[r²SCAN] Si-I, S–Pt defect pair (S_Si–Pt_Si), lowest-energy configuration for each charge state: lowest eigenvalue of the elastic dipole tensor in charge state +1, with the Fermi level at the VBM (positive for lattice expansion) = -10.5 eV, elastic dipole P_mid (intermediate eigenvalue, positive for outward expansion of the crystal), charge +1, E_F = VBM = -2.9 eV, elastic dipole tensor, max. principal value (q = +1, E_F at VBM, > 0 for expansion) = 6.5 eV
[r²SCAN] quartz (SiO2) (space group P3_221), H–Sn defect pair (H_i–Sn_Si), lowest-energy configuration for each charge state (remark: the supercell may bias an open shell's anisotropy; not checked against measurements): lowest eigenvalue of the elastic dipole tensor in charge state 0 (positive for lattice expansion) = 4.3 eV, median of the three elastic dipole tensor eigenvalues for the defect with charge 0 (positive when the crystal tends to expand) = 5.8 eV, maximum eigenvalue of the elastic dipole tensor P_ij for q = 0 (positive = expansive) = 11.2 eV
[HSE] θ-Al2O3 (space group C2/m), Ni interstitial (Ni_i), at the energy minimum of the migration path (remark: a rival form or path lies close; the supercell may bias an open shell's anisotropy; not checked against measurements): lowest eigenvalue of the elastic dipole tensor in charge state +2, with the Fermi level at the VBM (positive for lattice expansion) = 1.6 eV, elastic dipole P_mid (intermediate eigenvalue, positive for outward expansion of the crystal), charge +2, E_F = VBM = 15.9 eV, elastic dipole tensor, max. principal value (q = +2, E_F at VBM, > 0 for expansion) = 29.1 eV
[HSE] monoclinic ZrO2 (space group P21/c), interstitial Ge, in the lowest form on its migration path (remark: a rival form or path lies close; not checked against measurements): lowest eigenvalue of the elastic dipole tensor in charge state 0 (positive for lattice expansion) = 7.2 eV, median of the three elastic dipole tensor eigenvalues for the defect with charge 0 (positive when the crystal tends to expand) = 18.4 eV, maximum eigenvalue of the elastic dipole tensor P_ij for q = 0 (positive = expansive) = 24.8 eV